Simulation summary

Crystal & Theory & Remark & Thermochemical reaction threshold ΔE(0 K) [eV] \\
\hline
gas-phase dissociative ionization e⁻ + SiMe2(SH) → SiMe2⁺ + SH + 2 e⁻ & B2GP-PLYP-D3(BJ)//ωB97X-D3(BJ) & not checked against measurements & 10.53 \\
dissociative electron ionisation of an isolated CF$_2$ClI molecule giving neutral CFClI, F⁺ and 2 outgoing electrons & ωB97M-V//ωB97X-D3(BJ) & - & 22.29 \\
the gas-phase dissociative electron attachment e⁻ + SiHClBr2 → SiHBr2 + Cl⁻ & B2GP-PLYP-D3(BJ)//ωB97X-D3(BJ) & not checked against measurements & 1.03 \\
the gas-phase ion-pair formation e⁻ + Ti(NEtMe)3 → Ti(NEtMe)2⁺ (rearranged) + NEtMe⁻ + e⁻ & PBE0-D3(BJ)//ωB97X-D3(BJ) & not checked against measurements & 8.12 \\
gas-phase dissociative ionization e⁻ + AlH3(NEtMe2) → AlH3 + NEtMe2⁺ + 2 e⁻ & PBE0-D3(BJ)//ωB97X-D3(BJ) & not checked against measurements & 8.78 \\
gas-phase dissociative electron attachment e⁻ + GeH2(iBu) → GeH2⁻ + iBu & ωB97M-V//ωB97X-D3(BJ) & not checked against measurements & 0.99 \\
dissociative electron ionisation of an isolated NbOBr molecule into NbBr⁺, atomic oxygen and 2 outgoing electrons & B2GP-PLYP-D3(BJ)//ωB97X-D3(BJ) & not checked against measurements & 14.75 \\
dissociative attachment of a free electron to IrH(PF$_3$)$_2$ (gas phase, products Ir(PF$_3$)$_2$⁻ and H) & B2GP-PLYP-D3(BJ)//ωB97X-D3(BJ) & not checked against measurements & 0.16 \\